HCOOH* dissociation to CHOH* and O* on the PhEt-covered Ru(0001) surface (1.3 PhEt/nm²), 1.59 nm² cell, PhEt: ethylbenzene
functional: harmonic transition-state theory on RPBE//rev-vdW-DF2
remark: an adsorbed state may be short-lived
log10 kb (s⁻¹ per site, unit coverages) at 300 °C: 4.7

a free-standing (100) film of 6 cation layers cut from β (C2/m) Ga2O3, indexed on a 12.2 × 3.0 × 5.8 Å cell, 2×1 cell, with 1 H2O taken up on each face per 35 Å² cell
functional: LDA on r2SCAN+rVV10 geometries
remark: not checked against measurements; sensitive to the arrangement of H
vacuum-level difference ΔE_vac between the two sides (absolute value): 0.01 eV

HCOOH* → HCOO* + H* on W(110)
functional: optB88-vdW//rev-vdW-DF2
remark: not checked against measurements
reaction energy for separately adsorbed reactants and products: -1.06 eV

amorphous Si3N4 with 4.3 NH2 and 4.3 NH per nm², reaction N-H* + Ru(EtCp)2 → N-Ru(EtCp)* + EtCpH (Ru(EtCp)2 = bis(ethylcyclopentadienyl)ruthenium) at a full inhibitor layer of 1,2,4-triazole (bound by triazole + NH2* → C2H2N3* + NH3; 3.4 per nm²), less one molecule per cell,, 1.16 nm² cell, gas at 10 Pa
functional: transition-state theory on HSE06-D3(BJ)//r2SCAN+rVV10
remark: not checked against measurements; its edge-sharing tetrahedra may be unusually reactive; one patch of a glass that a learned potential made; the slab has a lower form; with estimated vibrations
Arrhenius activation energy of the surface reaction starting from the adsorbed state at 250 °C: 3.22 eV
common logarithm of the forward reaction rate coefficient (per second, from the adsorbed state) at 250 °C: -18.1
log10 of the rate constant of the reverse reaction in s⁻¹ at 250 °C: 5.2
log10 of the reactive uptake coefficient at 250 °C: -26.5